DFT results

Q: What does SCAN give for AlGaSb2 (#115) (remark: doubtful: it includes the strain energy of another functional's geometry)?
A: The mixing energy relative to GaSb and AlSb in the F-43m structure is 4.196 meV per atom.

Task: estimate the MS2 result for AlGa3Sb4 (#215) (remark: doubtful: it includes the strain energy of another functional's geometry).
Answer: mixing energy relative to GaSb and AlSb in the F-43m structure 1.419 meV per atom